{"formula": "trigonal Au2 Ge2 La1 Na1", "sg": "P-3m1, No. 164", "xc": "DFT (PBE)", "computed VBM–CBM gap [eV]": 0.00}
{"formula": "rhombohedral cadmium titanate", "sg": "R3c, No. 161", "xc": "hybrid DFT (HSE06)", "computed VBM–CBM gap [eV]": 4.10, "measured": "CdTiO3 (phase not stated): band gap = 2.8 eV"}
{"formula": "orthorhombic I1 Ir1 S1", "sg": "Pnma, No. 62", "xc": "hybrid DFT (HSE06)", "computed VBM–CBM gap [eV]": 1.80}
{"formula": "hexagonal Mg1 S2 Zn1", "sg": "P63mc, No. 186", "xc": "hybrid DFT (HSE06)", "computed VBM–CBM gap [eV]": 3.30}
{"formula": "LaSbSiO6", "sg": "P312", "xc": "QSGW", "computed VBM–CBM gap [eV]": 7.84}
{"formula": "tetragonal potassium lanthanum tungstate", "sg": "P4/nnc, No. 126", "xc": "hybrid DFT (HSE06)", "computed VBM–CBM gap [eV]": 5.92}
{"formula": "orthorhombic Hf2 Pd1 Si1", "sg": "Amm2, No. 38", "xc": "DFT (PBE)", "computed VBM–CBM gap [eV]": 0.00}
{"formula": "orthorhombic Cu1 Pd1 Ti2", "sg": "Pmmn, No. 59", "xc": "DFT (PBE)", "computed VBM–CBM gap [eV]": 0.00}